## triclinic SiGe₃Te₄I₄ (P1, triclinic)
HSE06+D3(BJ) results
remark: doubtful: it includes the strain energy of another functional's geometry
mixing enthalpy with respect to C2/m SiTeI and C2/m GeTeI: 0.980 meV/atom

## Si3GeTe4I4 (P1)
BEEF-vdW results
mixing enthalpy with respect to C2/m SiTeI and C2/m GeTeI: 2.197 meV/atom